Simulation summary

formula & method & adatom–Os bond length (shortest) at the lowest-barrier diffusion transition state [Å] & height above the topmost atom of the clean surface at the saddle point of the lowest-barrier hop [Å] & Bader charge at the saddle point for the most favorable hop [e] & absolute value of the Hirshfeld-projected spin moment on the adatom, easiest-hop TS [μB] \\
\hline
lone Ta ad-atom on Os(0001) & r2SCAN+rVV10 & 2.38 & 1.88 & 0.95 & 0.00 \\